First-principles data

compound, space group, functional, remark, highest phonon wavenumber at q = 0 (without LO–TO splitting) [cm^-1]
CoPtH6, R-3, DFT (r2SCAN), without LO-TO splitting, 2055